formula; symmetry; measured; functional; remark; result
Li2CrO3; Fddd; -; a learned potential, Reuss's bound at 300 K, on a structure that the potential relaxed and DFT didn't; -; Reuss bulk modulus at 300 K by a learned potential 116.7 GPa
hexagonal Ti3Tc2Si3C; P63/mcm, no. 193; -; PBEsol, Reuss's bound at 300 K; -; Reuss bulk modulus at 300 K by PBEsol 206.8 GPa
triclinic LiW3Se9; P1, no. 1; -; r2SCAN+rVV10; -; "density 6.91 g/cm³; cohesive energy 4.43 eV/atom; states at Fermi level 0.091 per eV per atom"
tetragonal zircon BVO; I41/amd, no. 141; -; Pollmann-Büttner model on r2SCAN+D4, with the ions' screening; -; "binding energy of the direct exciton with the ions' screening 0.0630 eV; radius of the direct exciton with the ions' screening 5.2 Å"
tetragonal Mg2ZnGa2; P4/mbm, no. 127; -; r2SCAN, for the best-conducting or the mean polarisation; above a zero of ε1 at 1.00 eV that is too damped to count; energy of the lowest plasmon for the best-conducting or the mean polarisation 13.05 eV
hexagonal CdTaS2; P63/mmc, no. 194; -; r²SCAN; -; "least plasma energy over polarisations 2.45 eV; share of sunlight that a flat surface absorbs 55 %; transmittance of daylight through a film 200 nm thick 3 %"
LiBaSn3; I4mm; -; r²SCAN; -; phonon-limited resistivity at 300 K 36 μΩ cm
rhombohedral LiSbS2; R-3, no. 148; -; r²SCAN; -; magnetic moment 0.0 μB per atom
B1 niobium monocarbide; -; linear thermal expansion coefficient = 6.6 10⁻⁶/K (298 K); PBEsol, fully quasi-harmonic; -; mean linear thermal expansion at 300 K in the full quasi-harmonic approximation by PBEsol 5.9 10⁻⁶/K
cubic indium(I) bromide; Fm-3m, no. 225; -; a calculation of masses (PBEsol's bands fitted to HSE06's, without spin-orbit coupling); -; "assured density-of-states mass of the electrons in HSE06 0.78 mₑ; limited density-of-states mass of the electrons in HSE06 0.78 mₑ"
tetragonal KCo2As2; I4/mmm, no. 139; -; linear response in PBEsol; -; electron-phonon coupling λ 0.22
Bi2InPSe3; P3m1; -; rev-vdW-DF2; -; volume 27 Å³ per atom